Li3MgZn (space group No. 160), (10-11) surface plane by DFT-r2SCAN → surface formation energy 0.61 J/m2
Sc3IrZn2 (space group Cmmm), (110) surface by DFT-r2SCAN → surface formation energy 1.53 J/m2
Sc2TiO5 (space group Cmcm), (110) surface by DFT-r2SCAN → surface formation energy 0.88 J/m2
Co2NiGe2 (space group No. 51), (010) surface plane by DFT-r2SCAN → surface formation energy 1.74 J/m2
NiInSb (space group No. 216), (111) surface plane, NM calculation by DFT (LDA) → surface formation energy 0.78 J/m2
BaRhCd (space group C2/m), (001) surface by DFT-r2SCAN → surface formation energy 0.46 J/m2
RuBe4 (space group Cmcm), (150) surface by DFT-PBEsol → surface formation energy 2.31 J/m2
TaGa2 (space group Pnma), (210) surface by DFT-r2SCAN → surface formation energy 1.51 J/m2
Ag2CdSnSe2S2 (space group C2), (100) surface by DFT-r2SCAN → surface formation energy 0.44 J/m2
Pt3Au2 (space group No. 166), (0001) surface plane by DFT-r2SCAN → surface formation energy 1.24 J/m2
Cd3AsCl3 (space group No. 62), (011) surface plane by r2SCAN+rVV10 → surface formation energy 0.46 J/m2
ZrTi2Sb (space group No. 131), (102) surface plane by DFT-r2SCAN → surface formation energy 1.40 J/m2